DFT results

Crystal, System, Functional, Remark, Result
am-InGaZnO₄, "Ga atom (bonded to 4 O at 1.83 to 1.85 Å), defect-free, quenched sample 6", DFT-r2SCAN, such values missed their lab check; a learned potential made the glass, NQCC C_Q for Ga-71 12.6 MHz; electric field gradient asymmetry parameter 0.66
am-Ga₂O₃, "Ga atom (bonded to 5 O at 1.81 to 2.11 Å), defect-free, quenched sample 1", r2SCAN with semicore states, such values missed their lab check; a learned potential made the glass, NQCC C_Q for Ga-71 23.0 MHz
amorphous gallium-zinc oxide (2:1 Ga:Zn), "Ga atom (neighbours O at 1.79, 1.84 and 1.90 Å; H at 1.64 Å; nearest metal Ga at 3.00 Å; 1.64 Å from the defect) at an O vacancy holding one H (charge +1; as H on metal; the missing O was bonded to 3 Ga; nearest metals Ga at 1.8 Å, Ga at 2.0 Å, Ga at 2.3 Å, Ga at 3.3 Å and Zn at 3.4 Å)", HSE06 on r2SCAN geometries, such values missed their lab check; a learned potential made the glass, NQCC C_Q for Ga-71 21.2 MHz; electric field gradient asymmetry parameter 0.36
"amorphous mixed oxide of indium, gallium and zinc in the atomic proportions 1:3:2", "Ga atom (bonded to 4 O; 3.94 Å from the defect) at an O vacancy holding one H (charge -1; as H on metal; the missing O was bonded to 2 In, 1 Ga and 1 Zn; nearest metals In at 2.0 Å, In at 2.2 Å, Ga at 2.2 Å, Zn at 2.3 Å and Ga at 3.5 Å)", LAK on r2SCAN geometries, "such values missed their lab check; a learned potential made the glass; metals trap two of the electrons, and in HSE06 such forms are almost never as stable as charge +1", NQCC C_Q for Ga-71 10.9 MHz
"amorphous mixed oxide of indium, gallium and zinc in the atomic proportions 2:1:1", "Ga atom (bonded to 5 O at 1.87 to 2.03 Å), defect-free, quenched sample 4", DFT-r2SCAN, such values missed their lab check; a learned potential made the glass, NQCC C_Q for Ga-71 -6.1 MHz; electric field gradient asymmetry parameter 0.80
amorphous Ga-Zn oxide (Ga:Zn = 5:1), "Ga atom (bonded to 6 O; to 4 O without the defect; 2.39 Å from the defect) at interstitial H (charge +1; as a hydroxyl; nearest metals Ga at 2.3 Å, Ga at 2.4 Å, Ga at 2.5 Å, Ga at 2.5 Å and Ga at 3.1 Å)", DFT-r2SCAN, such values missed their lab check; a learned potential made the glass, NQCC C_Q for Ga-71 17.8 MHz; electric field gradient asymmetry parameter 0.26
amorphous Ga-Zn oxide (Ga:Zn = 1:1), "Ga atom (bonded to 4 O; 3.51 Å from the defect) at an O vacancy holding two H (charge 0; as two H on metals; the missing O was bonded to 2 Ga and 1 Zn; nearest metals Ga at 1.8 Å, Zn at 1.9 Å, Ga at 2.2 Å, Zn at 3.2 Å and Ga at 3.2 Å)", HSE06 on r2SCAN geometries, such values missed their lab check; a learned potential made the glass, NQCC C_Q for Ga-71 -10.3 MHz
amorphous In-Ga-Zn oxide (In:Ga:Zn = 2:2:1), "Ga atom (bonded to 5 O at 1.84 to 2.11 Å), defect-free, quenched sample 5", LAK on r2SCAN geometries, "such values missed their lab check; a learned potential made the glass; the sign means little, as η is near 1", NQCC C_Q for Ga-71 27.5 MHz
amorphous In-Ga oxide (In:Ga = 1:5), "Ga atom (bonded to 4 O; to 5 O without the defect; 2.35 Å from the defect) at an O vacancy (charge 0; the missing O was bonded to 4 Ga; nearest metals Ga at 1.3 Å, Ga at 1.6 Å, Ga at 2.3 Å, Ga at 2.3 Å and Ga at 3.4 Å)", DFT-r2SCAN, "such values missed their lab check; a learned potential made the glass; the sign means little, as η is near 1", NQCC C_Q for Ga-71 -13.3 MHz; electric field gradient asymmetry parameter 0.98
amorphous In-Ga-Zn oxide (In:Ga:Zn = 1:2:1), "Ga atom (bonded to 4 O; 3.79 Å from the defect) at an O vacancy holding two H (charge 0; as two H on metals; the missing O was bonded to 3 In; nearest metals In at 2.1 Å, In at 2.1 Å, In at 2.1 Å, Ga at 3.2 Å and Zn at 3.7 Å)", DFT-r2SCAN, "such values missed their lab check; a learned potential made the glass; the sign means little, as η is near 1", NQCC C_Q for Ga-71 18.2 MHz; electric field gradient asymmetry parameter 0.90
amorphous indium-gallium oxide (2:1 In:Ga), "Ga atom (bonded to 5 O; 2.49 Å from the defect) at interstitial H (charge +1; as a hydroxyl; nearest metals Ga at 2.5 Å, Ga at 2.6 Å, In at 2.7 Å, In at 2.8 Å and In at 2.9 Å)", HSE06 on r2SCAN geometries, such values missed their lab check; a learned potential made the glass, NQCC C_Q for Ga-71 10.5 MHz
"amorphous mixed oxide of indium, gallium and zinc in the atomic proportions 1:1:2", "Ga atom (bonded to 4 O; 3.08 Å from the defect) at interstitial H (charge -1; as a hydroxyl; nearest metals Ga at 2.4 Å, In at 2.6 Å, Zn at 2.9 Å, Ga at 3.1 Å and Ga at 3.3 Å)", DFT-r2SCAN, "such values missed their lab check; a learned potential made the glass; metals trap two of the electrons, and in HSE06 such forms are almost never as stable as charge +1; includes a lasting rearrangement of the glass", NQCC C_Q for Ga-71 -11.4 MHz; electric field gradient asymmetry parameter 0.62